| crystal | case | theory | remark | longest O-C bond length within the adsorbate [Å] | C-H bond length within the adsorbate [Å] | O-H bond length within the adsorbate [Å] |
|---|---|---|---|---|---|---|
| HCOOH adsorbed on Ir(111) precovered with 7.8 Cl per nm² | 1.03 nm² cell | rev-vdW-DF2 | the search may have missed a lower arrangement of the layer | 1.35 | 1.11 | 0.99 |